Calculated properties

amorphous SiO2 after drying, with 1.4 free OH/nm² and exposed, strained Si centers, C atom (bonded to H, O and 2 C) of intact adsorbed iPrOH, coverage 0.69 per nm²
functional: HSE06 ΔSCF on r2SCAN+rVV10 geometries
remark: not checked against measurements; one small patch, and a learned potential made the glass; the surface is metastable, as it has a lower form; at best metastable, as a reacted form is lower
core-level C 1s binding-energy shift (relative to C bonded to H, O and 2 C in gaseous iPrOH): 1.44 eV